- Ba₂PN₃ in P1̄: EV93 (remark: doubtful) hole mass (harmonic mean over directions) 1.972 m_e
- ZrSn₂S₆ in P3̄1m, two-dimensional (2D) nanosheet, 1 layer: r2SCAN+D3(BJ) hole mass (harmonic mean over directions) 0.479 m_e
- Zn₃SnSi₂O₉ in C2: LMBJ (remark: doubtful) hole mass (harmonic mean over directions) 2.362 m_e
- Zn₁₂Sb₅As₃O₂₄ in P1: DFT-PBEsol hole mass (harmonic mean over directions) 3.001 m_e, shear modulus (Hill average) 14.63 GPa, Young's modulus (Hill average) 36.02 GPa, highest zone-centre vibration of the computed cell 748.1 cm⁻¹, energy of mixing from Zn3As2O6 and Zn3Sb2O6 in the P21/c structure 1.906 meV/atom, Poisson's ratio (Hill average) 0.231
- TaGaOCl₄ in C2: DFT-r2SCAN hole mass (harmonic mean over directions) 0.799 m_e
- HgZnS₂ in Pmc2₁: r2SCAN+D3(BJ)-ATM hole mass (harmonic mean over directions) 0.314 m_e
- ZnSnO₃ in Pnma: DFT-PBEsol (remark: doubtful) hole mass (harmonic mean over directions) 3.217 m_e
- InGa5Se5S in Cm, sheet, 2 layers: r2SCAN+D3(BJ) hole mass (harmonic mean over directions) 3.514 m_e
- Ga₂TeSe in P6₃mc, two-dimensional (2D) nanosheet, 2 layers: rev-vdW-DF2 hole mass (harmonic mean over directions) 0.205 m_e
- MgNbOsGa in F4̄3m: DFT (LDA) hole mass (harmonic mean over directions) 0.466 m_e
- AgZnGaTe₃ in P1: DFT-r2SCAN (remark: doubtful) hole mass (harmonic mean over directions) 0.186 m_e
- MgZn2HgSSe3 in Pm: DFT-r2SCAN hole mass (harmonic mean over directions) 0.322 m_e
- Zn₃CdSTe₃ in R3m: mTASK hole mass (harmonic mean over directions) 0.313 m_e
- K₂Rh₂Se₃S in Cm: DFT-r2SCAN (remark: doubtful) hole mass (harmonic mean over directions) 1.503 m_e
- melilite-type Ba₂MgSi₂O₇: DFT-PBEsol (remark: doubtful) hole mass (harmonic mean over directions) 8.001 m_e
- K₅LiAs₂ in R3̄m: WC (remark: doubtful) hole mass (harmonic mean over directions) 2.032 m_e